First-principles data

| Formula | Symmetry | Functional | Remark | Result |
|---|---|---|---|---|
| Sb₂S₃(101) (Pnma)/Si(110) (Fd-3m) interface, fit 3 | - | r²SCAN+rVV10 with HSE06 band edges | - | band offset VBM(Sb₂S₃) − VBM(Si) -0.212 eV; band offset CBM(Sb₂S₃) − CBM(Si) 0.457 eV |
| PtSi(100) (Pnma)/ZnRh₂O₄(111) (Fd-3m) stack | - | r²SCAN+rVV10 | this method failed a lab check: work of separation | work of separation (WoS) 3.50 J/m² |
| In₀.₀₆₂₅Ga₀.₉₃₇₅P₀.₁₈₇₅Sb₀.₈₁₂₅–CdSe heterointerface on Cd₀.₇₅Mg₀.₂₅Se(110) | - | HSE06 with spin–orbit coupling | - | band offset VBM(In₀.₀₆₂₅Ga₀.₉₃₇₅P₀.₁₈₇₅Sb₀.₈₁₂₅) − VBM(CdSe) 1.35 eV; calculated energy gap of In₀.₀₆₂₅Ga₀.₉₃₇₅P₀.₁₈₇₅Sb₀.₈₁₂₅ 0.471 eV; calculated energy gap of CdSe 1.38 eV |
| LiBr(110) (Fm-3m)/Si(110) (Fd-3m) interface, fit 3 | - | r²SCAN+rVV10 with HSE06 band edges | - | band offset VBM(LiBr) − VBM(Si) -3.10 eV; band offset CBM(LiBr) − CBM(Si) 1.91 eV |
| SrRuO₃(010) (Pnma)/CaSnO₃(010) (Pnma) stack | - | r²SCAN+rVV10 | this method failed a lab check: work of separation | work of separation (WoS) 2.96 J/m² |
| Ni₃Ge/Si(111) Schottky contact | - | r²SCAN with HSE06 band edges | - | barrier height Φ_Bn 0.598 eV; barrier height Φ_Bp 0.521 eV |
| monoclinic LiSr₂ReN₄ | P2₁/m, #11 | r²SCAN+rVV10 | - | calculated bandgap energy 2.18 eV |
| bilayer with WS₂ on top of ZrSe₂ | - | HSE06 with r²SCAN's spin-orbit shift | - | calculated energy gap of ZrSe₂ 1.08 eV; calculated energy gap of WS₂ 2.04 eV |
| orthorhombic Sc₃TiN₄ | Cmmm, #65 | DFT-r2SCAN | - | MCIA on AlN(0001) (mismatch ≤ 2%) 17 Å²; epitaxial strain on AlN(0001) (best simple match) 0.6 % |
| AlOCl on PtSe2 | - | r²SCAN+rVV10 | - | E_b 11.4 meV/Å^2; d_int 3.48 Å; interface dipole potential step -0.124 eV |
| a-Zr₀.₈Sc₀.₂O₁.₉/4H-SiC gate stack | - | r²SCAN with hybrid band edges | a learned potential made the glass | valence-band offset ΔE_v (hole barrier) 2.13 eV |
| Ag(001)/Mo₂N(101) stack | - | r²SCAN+rVV10 | - | interfacial cleavage energy 2.01 J/m²; work of adhesion (capped at twice the metal surface energy) 2.01 J/m²; contact angle 56.3 degrees; metal–substrate distance 2.03 Å |
| bilayer with PtSTe on top of MoSeS | - | HSE06 with r²SCAN's spin-orbit shift | - | calculated energy gap of MoSeS 1.94 eV; calculated energy gap of PtSTe 1.23 eV |
| bilayer with BN on top of MoO₃ | - | r²SCAN+rVV10 with HSE06 band edges | unreliable, as it has next to no gap | band offset CBM(BN) − CBM(MoO₃) 4.48 eV |
| Ta(110) (Im-3m)/LaLuO₃(100) (Pnma) stack | - | r²SCAN+rVV10 | - | shortest nearest-neighbour distance across the interface 2.12 Å; interfacial dipole energy 2.94 eV |
| LiI(100) (Fm-3m)/ThNiSn(100) (F-43m) stack | - | r²SCAN+rVV10 | - | work of separation (WoS) 0.505 J/m²; shortest nearest-neighbour distance across the interface 2.60 Å; interfacial dipole energy -0.449 eV |